{"formula": "RhIn3", "sg": "Cmcm", "xc": "PBEsol", "average volume per atom [Å3/atom]": 20.2}
{"formula": "Pd4Sr2As3", "sg": "I-4m2, no. 119", "case": "(001) plane strained biaxially by -1%", "xc": "PET-OMat-S (machine-learned potential)", "average volume per atom [Å3/atom]": 21.1}
{"formula": "Mn4Hg3S3Te4", "sg": "R3m, no. 160", "xc": "PBEsol", "density of states N(E) averaged over approximately E_F ± 0.4 eV [states/eV per atom]": 0.379, "degree of spin polarisation around E_F [%]": -49.96, "maximum local spin moment [μ_B]": 4.358}
{"formula": "Ni9Fe2Cr", "sg": "P4/mmm, no. 123", "xc": "optB88-vdW", "density of states N(E) averaged over approximately E_F ± 0.4 eV [states/eV per atom]": 1.018, "degree of spin polarisation around E_F [%]": -11.08, "maximum local spin moment [μ_B]": 2.826}
{"formula": "Ga2AlIn2P4As", "sg": "Cm, no. 8", "xc": "r2SCAN", "effective mass of electrons [m0]": 0.12}
{"formula": "CaV2O6", "sg": "P-31m", "xc": "MACE-MPA-0 (machine-learned potential)", "Voigt–Reuss–Hill shear modulus [GPa]": 42.57, "Hill Young's modulus E_H [GPa]": 112.2, "elastic stiffness coefficient c11 [GPa]": 217.6, "elastic stiffness coefficient c12 [GPa]": 104.2, "elastic stiffness coefficient c13 [GPa]": 54.98, "elastic stiffness coefficient c33 [GPa]": 122.6}
{"formula": "CuAu-type IrNb", "xc": "r2SCAN", "remark": "doubtful: two programs disagree under PBEsol", "n at 589 nm": 4.721}
{"formula": "VCo2Al", "sg": "P4/mmm", "xc": "MACE-MPA-0 (machine-learned potential)", "K_0 [GPa]": 182}
{"formula": "RhLuLiSb", "sg": "F-43m, no. 216", "xc": "PBEsol+DMFT", "theoretical band gap [eV]": 0.62}
{"formula": "AlAg2Ti", "sg": "Fm-3m, no. 225", "xc": "RPA@PBEsol", "remark": "doubtful: it includes the strain energy of another functional's geometry", "heat of formation [eV per atom]": -0.10}
{"formula": "GaIn2La3", "sg": "P-3m1, no. 164", "xc": "r2SCAN", "heat of formation [eV per atom]": -0.62}
{"formula": "Zr3InN2", "sg": "P63/mmc", "xc": "PET-OMAD-S (machine-learned potential)", "heat of formation [eV per atom]": -1.49}
{"formula": "Cd7HgSe7Te", "sg": "P3m1", "xc": "Stillinger-Weber (force field)", "K_0 [GPa]": 51}
{"formula": "AuRb5O2Se", "sg": "P4/mmm, no. 123", "xc": "GW (G0W0 from HSE06)", "theoretical minimum direct energy gap [eV]": 2.898}
{"formula": "Al4Cu5Ni", "sg": "P3m1, no. 156", "xc": "SevenNet-l3i5 (machine-learned potential)", "average volume per atom [Å3/atom]": 13.3}
{"formula": "Al4Sc2InN7", "sg": "R3m, no. 160", "case": "biaxially strained by +2% in the (0001) plane, cell otherwise fixed", "xc": "PET-MAD-S 1.6 (machine-learned potential)", "strain energy E_s [meV per atom]": 12.12, "direction-averaged in-plane stress σ_ip (positive for tension) [GPa]": 7.663}
{"formula": "2H-SnS2", "case": "+3.6% shear deformation between [1-100] and [11-20]", "xc": "HSE06+D3", "effective mass of electrons [m0]": 0.45}
{"formula": "Al9NiRu2Cu4", "sg": "P4mm, no. 99", "xc": "optB86b-vdW", "density of states N(E) averaged over approximately E_F ± 0.4 eV [states/eV per atom]": 0.285}
{"formula": "Rn", "sg": "Fm-3m, no. 225", "xc": "PET-MAD-S 1.6+D3(BJ) (machine-learned potential)", "average volume per atom [Å3/atom]": 66.5}
{"formula": "VBAsO", "sg": "P4/nmm, no. 129", "xc": "TM", "net spin moment [μB/atom]": 0.66}
{"formula": "Bi4AuPd5", "sg": "Immm, no. 71", "xc": "PET-OMat-S (machine-learned potential)", "average volume per atom [Å3/atom]": 21.9}
{"formula": "TlNaAs", "sg": "C2/m, no. 12", "xc": "r2SCAN", "theoretical band gap [eV]": 0.00}
{"formula": "HfTa2S2Se4", "sg": "P3m1, no. 156", "xc": "r²SCAN+D3(BJ)", "average volume per atom [Å3/atom]": 22.7}
{"formula": "SnZrPb2O6", "sg": "Pmm2, no. 25", "case": "(001) plane strained biaxially by +2%", "xc": "HSE06", "maximum first-shell bond length around tin [Å]": 2.117, "strain perpendicular to the (001) plane [%]": -1.569}